WMoS4 [R3m, No. 160]
functional: r2SCAN+rVV10
hole effective mass (harmonic mean over directions): 0.628 m_e

MgCd2S3 [Imm2, No. 44]
functional: GGA-PBEsol
static ε_r: 8.5

BaTiGe [P4/nmm, No. 129], (001)-plane biaxial strain: +1.6%
functional: GGA-PBE
mean atomic volume: 32.9 A^3/atom

WNb [Pm-3m, No. 221]
functional: GGA-PBE
average DOS within approximately ±0.2 eV of the Fermi level: 0.619 states/eV per atom
Fermi velocity averaged over the Fermi surface: 7.797 10⁵ m/s

HfNb5N6 [C2/m, No. 12], uniaxial [100] strain of -3.6%
functional: MACE-MPA-0 (machine-learned potential)
mean atomic volume: 11.1 A^3/atom

HfPbO4 [Cmmm]
functional: GGA-PBE
remark: without LO-TO splitting
highest phonon wavenumber at q = 0 (without LO–TO splitting): 680 1/cm

BiSi3 [Im-3m, No. 229], (001)-plane biaxial strain: +2%
functional: LDA (VWN)
average DOS within approximately ±0.2 eV of the Fermi level: 0.567 states/eV per atom

HfSi5N8 [Pm, No. 6]
functional: PET-OMAD-S (machine-learned potential)
remark: without LO-TO splitting
highest phonon wavenumber at q = 0 (without LO–TO splitting): 1088 1/cm